First-principles data

| crystal | space group | case | theory | result |
|---|---|---|---|---|
| P4O6 (phosphorus trioxide) | P21/m, monoclinic | (100) facet | r2SCAN+rVV10 | surface energy 0.12 J/m2 |
| Zr8Si7O32Se | I-4, tetragonal | spin polarisation off | PBE0 | calculated band gap 3.76 eV |
| Ti8C3N2 (110) surface | C2/m, monoclinic | - | r²SCAN | surface energy 2.54 J/m2 |
| zirconium oxide (Zr6O11) | Pmm2, orthorhombic | F interstitial | the study of a defect (r2SCAN, against HSE06's band edges) | defect's formation energy in mid-gap, under the growth that favours it -1.04 eV; interstitial's formation energy in mid-gap, from its element -6.00 eV |
| intermetallic BaAgInSn2 | I-4m2, tetragonal | - | r2SCAN+rVV10 | density 6.96 g/cm³; energy above competing phases 38 meV/atom; cohesive energy 3.45 eV/atom; states at Fermi level 0.19 per eV per atom |
| As2Te2S | R-3m, rhombohedral | - | r2SCAN+rVV10 | shear modulus 23 GPa; Young's modulus 58 GPa |
| Re8CrCe8Ca7H48 | F-43m, cubic | - | r²SCAN | volume 10.9 Å³/atom |
| Pt3Sn2Sb4 | Pbca | - | r²SCAN | calculated band gap 0.00 eV |
| indium gallium selenide (InGaSe3) | P61, hexagonal | (10-11) facet | r²SCAN | surface energy 0.36 J/m2 |
| intermetallic TiW2Re | F-43m, cubic | - | r²SCAN | formation energy -0.24 eV/atom |
| Fe5Yb3O12 garnet | - | - | r²SCAN | formation energy -2.38 eV/atom |
| MgAg2SiS4 | Pmn21, orthorhombic | - | r²SCAN | density 3.81 g/cm³; energy above competing phases 11 meV/atom; cohesive energy 3.76 eV/atom |